Calculated properties

r²SCAN+rVV10 gives S/Ru(0001) with 11.9 S atoms nm⁻² adsorbed on the originally clean surface (surface unit cell of 0.76 nm²) (remark: a rebuilt layer, which a real surface needn't reach; from a provisional projection) a mean ICOHP of the intact back bonds to Ru before the modification (lifted surface Ru bonded to 4 S of the added atoms) of -1.50 eV and a mean ICOHP of the intact back bonds to Ru after the modification (lifted surface Ru bonded to 4 S of the added atoms) of -0.63 eV.

HSE06 gives the fluorine-on-oxygen substitutional defect in InGaZnO4 (amorphous, 270 K/ps cooling) (mean over 3 sites with 1 In + 1 Ga + 2 Zn around the replaced O) (remark: a learned potential made the glass; not checked against measurements; some of its traps are shallow in r2SCAN, and may ionise in a larger cell) a transition level below conduction band (+1/-1) of -0.66 eV.

r²SCAN predicts that Gd-doped polar orthorhombic Hf0.5Zr0.5O2 (Pca2₁) with Gd on 12.5% of cation sites and charge-compensating vacancies on 3.12% of O sites (zero stress, single Hf14Zr14Gd4O62 SQS, single domain, axis 1 ∥ long axis, axis 3 ∥ P (fluorite reference)) (remark: not checked against measurements) has an elastic constant C44 of 74 GPa, an elastic constant C55 of 57 GPa and an elastic constant C66 of 96 GPa.

r²SCAN+rVV10 predicts that wurtzite Al0.67Sc0.33N with 8.33% La on the cation sublattice ((0001) film, +2% biaxial strain, one Al28Sc16La4N48 SQS, lowest-barrier unconstrained switching path found, 48 f.u.) has a volume per cation site (at the transition state) of 24.82 Å³, a c/a ratio (at the transition state) of 1.463 and a calculated band gap (at the transition state) of 2.57 eV.